Computed values

| compound | system | functional | remark | adsorption energy before reaction (negative if bound) [eV] | reaction energy (from the separated reactants to the product) [eV] | reaction energy (from the separated reactants to the product, at the best site found) [eV] |
|---|---|---|---|---|---|---|
| α-cristobalite SiO2(101) with 4.9 single silanols per nm² | reaction O-H* + Mo(NtBu)2(NMe2)2 → O-Mo(NtBu)(NHtBu)(NMe2)2* (addition across a double bond), 1.63 nm² cell | ωB97M-V//r2SCAN+rVV10 | not checked against measurements | -1.15 | -1.27 | -1.53 |
| (100) silicon with a 2×1 dimer reconstruction and every dimer atom singly F-terminated | etch step (*O)(*Si)(*SiF)SiF + HF(g) → (*Si)(*SiF)SiF2···*OH (HF adding across the Si-O back bond; O inserted in one of its back bonds), simulation cell of 1.18 nm² | rev-vdW-DF2//r2SCAN+rVV10 | not checked against measurements | -0.37 | 0.24 | 0.03 |